Simulation summary

In experiments on ScS (Fm-3m), the formation enthalpy is -413 kJ/mol (NaCl type, 298 K). With PET-MAD-S 1.6 (machine-learned potential), we obtain for B1 scandium monosulphide a formation enthalpy of -2.1 eV atom⁻¹.
Calculations on Co2Pt2SiGe (#6) with GGA-PBE yield a net spin moment of 0.2 μB per atom.
With GGA-PBE, we obtain for SnGe (P63mc) a compression modulus of 46 GPa.
With GGA-PBE, we obtain for Mg4STe3 (P-4m2) (+0.75% biaxial strain in the (001) plane) a unit-cell parameter a of 4.512 Å, a unit-cell parameter c of 12.29 Å, a crystal density of 3.400 g/cm^3, an average nearest-neighbor distance ⟨d_NN⟩ of 2.702 Å, a min. S–1NN distance of 2.541 Å and a distance from S to its farthest first-shell neighbor of 2.541 Å.
With revPBE, we obtain for Sc2InN3 (#164) a computed lowest direct band-gap energy E_dir of 2.170 eV.
Calculations on GeSi13 (#8) with MACE-MPA-0 (machine-learned potential) (remark: without LO-TO splitting) yield a highest phonon wavenumber at q = 0 (without LO–TO splitting) of 418 cm-1.
With PBE+D3(BJ), we obtain for W2S3Te (#164) (P3m1-ordered, unlike-pair fraction 5%) (remark: doubtful: the gap is so narrow that the bands may be inverted) an electron band mass of 0.88 m0.
Calculations on Ho2Fe14Ga3C2 (#12) with GGA-PBE (remark: 4f levels left out) yield a computed gap between occupied and unoccupied bands at the sampled k-points (may overestimate the band gap, reported as 0 below 0.1 eV) of 0.00 eV.
Calculations on Ti7CN6 (R-3m) (-3.6% uniaxial strain along [1-100]) with r2SCAN meta-GGA yield a computed band gap of 0.0 eV.
Calculations on Ca2Sc2CAs2 (P-6m2) with GGA-PBEsol yield a unit-cell parameter a of 3.962 Å, a unit-cell parameter c of 11.67 Å, a crystal density of 3.473 g/cm^3, an average nearest-neighbor distance ⟨d_NN⟩ of 2.571 Å, a min. C–1NN distance of 2.288 Å and a distance from C to its farthest first-shell neighbor of 2.529 Å.
With PBE+D3(BJ), we obtain for TaPt3Se8 (P2/m) (+3.6% biaxial strain in the (100) plane) a V/N of 21 Å³/atom.
Calculations on Rb4PCl (P-6m2) with GGA-PBE (remark: without LO-TO splitting) yield a highest phonon wavenumber at q = 0 (without LO–TO splitting) of 152 cm-1.